Calculated properties

Formula & Space group & System & Theory & Remark & Result \\
\hline
AgBi2F8 & C2/m & at 5 GPa & PBEsol & - & atomic volume 12.5 Å3/atom \\
PdSnF6 & R-3m & - & r2SCAN & without LO-TO splitting & highest Γ-point phonon frequency 568 cm⁻¹ \\
Fe4NiPt3 & I4/mmm & - & PBEsol & - & ΔHf -0.16 eV per atom \\
CsTmS2 & P63/mmc & - & HSE06 & doubtful & calculated band gap Eg 2.92 eV \\
Ni6SiGe & P4/mmm & -1% uniaxial strain along [100] & vdW-DF & - & calculated band gap Eg 0.00 eV \\
BiCsSr & P4/nmm & at 1 GPa & HSE06 & - & atomic volume 47.7 Å3/atom \\
Cu4MnSi2S7 & C2 & - & MACE-MPA-0 (machine-learned potential) & - & GH 30.23 GPa; polycrystalline Young's modulus (Hill) 80.48 GPa; Voigt-Reuss-Hill Poisson ratio ν_VRH 0.331; longitudinal wave velocity of the polycrystalline aggregate 5.588 km/s; polycrystalline shear wave velocity 2.808 km/s; θD^el 356.1 K \\
Cl6Cu2Mo & R-3 & (0001) plane strained biaxially by +0.75% & LDA & - & magnetic moment 0.22 μB/atom \\
C14H16Cu2N8S4 & P-1 & at 2 GPa & r2SCAN+D3(BJ) & - & largest local spin magnetic moment μ_spin 0.509 Bohr magnetons \\
AlCuGaTe4 & P222 & - & PBEsol & - & ΔHf -0.23 eV per atom \\
NaLaTi2O6 (sodium lanthanum titanate) & P4/mmm & at 2.5 GPa & PBEsol & - & calculated band gap Eg 1.99 eV \\
CrIrPd6 & P4/mmm & - & PET-OMat-S (machine-learned potential) & - & atomic volume 14.8 Å3/atom \\